When one impact of a neutral 25 eV Xe atom on monolayer of WSe2 (incident along the normal, aimed at a point 0.1 Å from the highest W atom, on a line that passes 1.84 Å from Se at the top and 1.87 Å from Se at the top, slab at 0 K) is calculated with r²SCAN molecular dynamics (remark: one trajectory, not a mean), the Xe projectile depth at deepest penetration (from the topmost host atom, positive downward) is -0.55 Å, the distance of closest approach between the projectile and any Se atom is 2.31 Å, the distance of closest approach between the projectile and any W atom is 2.38 Å, the maximum recoil energy Er,max of Se slab atoms is 2.59 eV and the maximum recoil energy Er,max of W slab atoms is 1.54 eV.